Simulation summary

At the GFN1-xTB (tight binding) level, SnGe3 (P-4m2) (+2% biaxial strain in the (110) plane, other dimensions held) shows an elastic strain energy of 9.449 meV per atom and an average in-plane normal stress (+ tensile, − compressive) of 2.746 GPa. According to Stillinger-Weber (force field), zinc blende ZnS (F-43m) (+0.5% uniaxial strain along [110]) has an elastic strain energy of 0.091 meV per atom and a uniaxial stress σ (positive in tension) of 0.294 GPa. According to SevenNet-l3i5 (machine-learned potential), NaK2Cl3 (P-3m1) (-1.2% biaxial strain in the (0001) plane) has an elastic strain energy of 0.811 meV per atom and an average in-plane normal stress (+ tensile, − compressive) of -0.377 GPa. At the DFT-PBEsol level, Al4RhPt (P4/mmm) (+4.5% uniaxial strain along [100]) (remark: doubtful) shows an elastic strain energy of 23.15 meV per atom. At the CHGNet 0.3.0 (machine-learned potential) level, VTiSi4 (P2/c) (+2% uniaxial strain along [100], other dimensions held) shows an elastic strain energy of 2.783 meV per atom and a uniaxial stress σ (positive in tension) of 3.151 GPa. According to PET-MAD-S 1.6 (machine-learned potential), SrCu2Ga (R-3m) (+1% uniaxial strain along [0001]) has an elastic strain energy of 0.379 meV per atom and a uniaxial stress σ (positive in tension) of 0.525 GPa. At the PET-OMat-S (machine-learned potential) level, ferrite (elemental iron) (+2% biaxial strain in the (001) plane, other dimensions held) shows an elastic strain energy of 8.108 meV per atom and an average in-plane normal stress (+ tensile, − compressive) of 5.588 GPa. According to DFT-PBEsol, ZnK4AsP (R3m) (-1.5% uniaxial strain along [11-20]) has an elastic strain energy of 0.716 meV per atom and a uniaxial stress σ (positive in tension) of -0.414 GPa. At the GFN1-xTB (tight binding) level, ordered WS0.5Se1.5 (P3m1) (+1% uniaxial strain along [1-100], other dimensions held) shows an elastic strain energy of 1.107 meV per atom and a uniaxial stress σ (positive in tension) of 1.850 GPa. According to DFT-PBE, AlInPAs (P3m1) (+4.5% uniaxial strain along [11-20], other dimensions held) has an elastic strain energy of 15.88 meV per atom and a uniaxial stress σ (positive in tension) of 4.391 GPa. At the DFT-r2SCAN level, CuCaP (P6_3/mmc) (+0.75% biaxial strain in the (0001) plane) shows an elastic strain energy of 1.145 meV per atom and an average in-plane normal stress (+ tensile, − compressive) of 1.559 GPa. At the DFT-PBEsol level, SnSi2Ge3 (C222) (+2% biaxial strain in the (001) plane) shows an elastic strain energy of 6.794 meV per atom and an average in-plane normal stress (+ tensile, − compressive) of 2.299 GPa. According to PET-OMat-S (machine-learned potential), NiIrGe2 (Pmn2_1) (+0.5% biaxial strain in the (001) plane) has an elastic strain energy of 0.546 meV per atom and an average in-plane normal stress (+ tensile, − compressive) of 1.153 GPa. At the DFT (LDA) level, ordered Ga0.5Al0.5Sb (Cm) (+0.8% uniaxial strain along [001]) shows an elastic strain energy of 0.369 meV per atom and a uniaxial stress σ (positive in tension) of 0.549 GPa. According to DFT-r2SCAN, Ga2AlInN3P (Pm) (-2% biaxial strain in the (001) plane) has an elastic strain energy of 10.48 meV per atom and an average in-plane normal stress (+ tensile, − compressive) of -5.946 GPa. According to SevenNet-l3i5 (machine-learned potential), AuTe2I (Pmma) (-3% biaxial strain in the (001) plane, other dimensions held) has an elastic strain energy of 11.27 meV per atom and an average in-plane normal stress (+ tensile, − compressive) of -1.986 GPa.